DFT-r2SCAN predicts that FeCo$_4$Ni$_8$ (C2/m, No. 12) has a volume of 11 Å³/atom.

r²SCANh gives CuAsTe (Pnma, No. 62) a density of 5.98 g/cm³ and an energy above competing phases of -12 meV/atom.

G0W0 with the Bethe-Salpeter equation (from r²SCAN) gives Y$_2$Si$_3$O$_3$N$_4$ melilite an energy of the lowest direct exciton by G0W0 and the Bethe-Salpeter equation of 4.95 eV and a calculated binding energy of the exciton that the optical gap counts of 0.59 eV.

r²SCAN+rVV10 gives ordered Mg$_{0.5}$Cd$_{0.5}$S (P$\bar{4}$m2, No. 115) a calculated band gap of 2.6 eV.

DFT-r2SCAN gives Mg$_3$MoO$_6$ (R$\bar{3}$, No. 148) a density of 4.07 g/cm³, an energy above competing phases of 61 meV/atom and a cohesive energy of 5.40 eV/atom.

r²SCAN+U gives V$_5$O$_{12}$ (P2$_1$/c, No. 14) a density of 2.97 g/cm³ and an energy above competing phases of 28 meV/atom.

a calculation of effective masses (r²SCAN on HSE06's structure, without spin-orbit coupling) predicts that Pt$_3$P$_2$S$_8$ (P$\bar{3}$m1, No. 164) has a holes' distance to the next band at their edge of 0.25 eV.

DFT-HSE06 predicts that CaTm$_2$Ge$_4$O$_{12}$ (Cmme, No. 67) has a density of 5.74 g/cm³ and an energy above competing phases of 3 meV/atom.

r²SCAN+rVV10 gives Ag$_3$AsS$_4$ (Pmn2$_1$, No. 31) a formation energy of -0.1 eV/atom.

DFT-r2SCAN predicts that Hf$_2$N (P$\bar{3}$m1, No. 164) has a formation energy of -1.4 eV/atom.

r²SCAN+rVV10 gives orthorhombic Bi$_2$SiO$_5$ (Cmc2$_1$, No. 36) a flatness of the equilibrium shape of 1.046 and a mean surface energy of the equilibrium shape of 1.01 J/m².

DFT-r2SCAN predicts that Li$_4$Pd$_3$ (I4/mmm, No. 139) has a density of 6.14 g/cm³, an energy above competing phases of 21 meV/atom, a cohesive energy of 3.02 eV/atom and a states at Fermi level of 0.22 per eV per atom.